Compound  Symmetry  System  Functional  Remark  Result
Ti<sub>2</sub>Ge<sub>5</sub>C<sub>7</sub>  No. 160  +2.4% biaxial (0001) strain at constant perpendicular cell length  HSE06 hybrid DFT  -  theoretical smallest direct gap 2.409 eV
Y2In2Se5S  Cm  -4.5% uniaxial strain along [001]  PET-OMat-S+D3(BJ) (machine-learned potential)  -  V/N 27.3 A^3/atom
Mg2STe  P3m1  -  B3LYP  -  theoretical energy gap 2.82 eV
Sc<sub>3</sub>GaN<sub>4</sub>  No. 139  under 5 GPa pressure  PET-OMat-S+D3(BJ) (machine-learned potential)  -  minimum optical phonon frequency ω<sub>min</sub> at the Γ point (imaginary modes negative) 121.5 1/cm
Fe<sub>2</sub>Sb<sub>2</sub>O<sub>7</sub>  No. 12  -  DFT (PBEsol)  not the ground state  heat of formation -1.09 eV per atom
YScGe<sub>2</sub>O<sub>7</sub>  No. 5  -  HSE06 hybrid DFT  -  theoretical smallest direct gap 5.946 eV
Cs2SnSb2  Ibam  -  mBEEF  -  heat of formation -0.48 eV per atom
Zr<sub>4</sub>Mo<sub>4</sub>Al<sub>3</sub>Ga  No. 38  (001) in-plane biaxial strain of -1.2%  r2SCAN meta-GGA  -  V/N 17.8 A^3/atom